| formula | symmetry | system | functional | remark | energy of substitution [eV] |
|---|---|---|---|---|---|
| BaAu$_{12}$ | C2/m | substitutional indium impurity at the gold site (site 2 of 3), site fraction 1/24 | GGA-PBEsol | - | -0.53 |
| TiCuAl5 | R3m | V substituting for Ti, 1 in 4 | r²SCAN | doubtful: it includes the strain energy of another functional's geometry | 0.27 |
| hcp Al | P63/mmc | Co substituting for Al, 1 in 36 | PET-OMat-S (machine-learned potential) | - | -0.51 |
| Al5BN3As3 | P3m1 | Te substituting for As (site 3 of 3), 1 in 12 | HSE06 | - | 1.53 |
| Sn5Ge7 | P3m1 | B substituting for Ge (site 1 of 7), 1 in 21 | GGA-PBEsol | doubtful | 1.54 |
| Mg3La2Zn3 | R3m | Ni substituting for Zn (site 1 of 3), 1 in 12 | HSE06 | doubtful | 0.43 |
| Ta2CoSi2 | C2/m | Pt substituting for Co, 1 in 6 | GGA-PBEsol | - | 0.44 |
| Hf$_4$AlP | I422 | substitutional niobium impurity at the hafnium site, site fraction 1/16 | r2SCAN+SOC | doubtful: it includes the strain energy of another functional's geometry | 0.22 |
| TiNi$_2$Sn | Fm$\bar{3}$m | substitutional hafnium impurity at the titanium site, site fraction 1/8 | r²SCAN | - | -0.09 |
| ordered In$_{0.4}$Ga$_{0.6}$P$_{0.2}$As$_{0.8}$ | Cm | substitutional aluminum impurity at the indium site (next to 3 As and 1 P), site fraction 1/6 | GGA-PBEsol | - | -0.58 |
| TiSi$_3$TaC$_5$ | P3m1 | substitutional zirconium impurity at the tantalum site, site fraction 1/4 | HSE06 | doubtful: it includes the strain energy of another functional's geometry | 0.10 |
| Au$_7$Ag$_5$ | C2/m | substitutional palladium impurity at the silver site (next to 5 Ag and 7 Au), site fraction 1/15 | r2SCAN+rVV10+SOC | doubtful: it includes the strain energy of another functional's geometry | -0.17 |
| stibnite Sb$_2$S$_3$ | Pnma | substitutional germanium impurity at the antimony site (3-fold site), site fraction 1/16 | r²SCAN | doubtful: it includes the strain energy of another functional's geometry | 0.78 |
| beta-ZnMoO$_4$ | - | substitutional gold impurity at the molybdenum site, site fraction 1/4 | rVV10 | doubtful: it includes the strain energy of another functional's geometry | 10.17 |
| HfPtAl | P$\bar{6}$2m | substitutional palladium impurity at the platinum site (next to 3 Al and 6 Hf), site fraction 1/9 | GGA-PBEsol | - | 0.85 |
| Hf$_3$SnSe$_6$Te$_2$ | - | substitutional arsenic impurity at the tellurium site (next to 3 Hf) in a sheet, site fraction 1/6 | GAM | doubtful: it includes the strain energy of another functional's geometry | 1.10 |
| Ge$_5$Si$_2$C | Pm | substitutional phosphorus impurity at the germanium site (site 3 of 5), site fraction 1/20 | r2SCAN+SOC | doubtful: it includes the strain energy of another functional's geometry | 0.81 |
| ordered Sr$_{0.25}$Ca$_{0.75}$HfO$_3$ | Pm | substitutional barium impurity at the calcium site (site 2 of 3), site fraction 1/6 | r2SCAN+rVV10 | - | 0.56 |
| Sc$_2$InN$_3$ | Pmmm | substitutional cadmium impurity at the indium site, site fraction 1/4 | GGA-PBEsol | - | 1.56 |
| Pb$_7$S$_3$Se$_4$ | Cm | substitutional tellurium impurity at the selenium site (site 1 of 4), site fraction 1/12 | GGA-PBEsol | - | 0.48 |
| Nb$_4$VRu | P4/mmm | substitutional palladium impurity at the ruthenium site, site fraction 1/4 | GGA-PBEsol | - | 0.57 |
| delafossite AgInO$_2$ | - | substitutional calcium impurity at the silver site, site fraction 1/7 | r²SCAN | - | -3.16 |
| SrB$_2$S$_4$ | P2/m | substitutional tellurium impurity at the sulfur site (site 2 of 2), site fraction 1/16 | GGA-PBEsol | - | 1.71 |
| elpasolite-type K2LiFeF6 | Fm-3m | O substituting for F, 1 in 24 | HSE06 | - | 3.66 |